DFT results

r2SCAN meta-GGA gives SnGeTe2 in R3m (temperature: 300) a lattice thermal conductivity along the most conductive direction at 300 K (BTE, r2SCAN) of 1.78 W m-1 K-1, an average LTC at 300 K excluding isotope scattering, from r2SCAN Boltzmann transport calculations of 1.51 W m-1 K-1, a 4-phonon to total scattering rate ratio for heat-carrying modes (phonon BTE, r2SCAN, 300 K) of 16.1 %, a r2SCAN BTE mean free path Λ<sub>50</sub> at 50% thermal conductivity accumulation at 300 K of 7.0 nm, a r2SCAN phonon thermal conductivity in the a direction at 300 K from Boltzmann transport theory of 1.78 W m-1 K-1 and a κ<sub>ph</sub>(300 K) parallel to b from the Peierls–Boltzmann equation at the r²SCAN level of 1.78 W m-1 K-1. r²SCAN+rVV10 predicts that Cd<sub>2</sub>PI in I-42d has a ΔH<sub>f</sub> of -0.35 eV atom⁻¹. B3LYP, of the electrons alone, at long wavelengths predicts that Ti3SnO8 in Immm has a birefringence of 0.251 and a n of 2.362. r2SCAN meta-GGA gives MoOs3 in Pmm2 a net spin moment of 0.00 μ_B/atom. r²SCAN, for the best-conducting or the mean polarisation gives SrLaO<sub>2</sub> in I4<sub>1</sub>/amd an energy of the lowest-lying plasmon mode for the most conducting or the mean polarization of 2.27 eV. r2SCAN meta-GGA gives Sc<sub>3</sub>O<sub>4</sub> in Cmmm a ΔR between polarizations at 633 nm of 63 points, an average interband ε<sub>2</sub> from 800 to 2500 nm of 1.0, an average 700–1350 nm optical absorption per particle volume for a small spherical nanoparticle in water of 44.1 μm² per μm³ and an average 400–700 nm optical absorption per particle volume for a small spherical nanoparticle in water of 7.0 μm² per μm³. r2SCAN meta-GGA predicts that bismuth pyrotitanate in P2<sub>1</sub> has a rigidity modulus of 52 GPa and an E-modulus of 130 GPa. r2SCAN meta-GGA predicts that Sc2PdB3C3Bi in R3 has a B<sub>0</sub> of 112 GPa.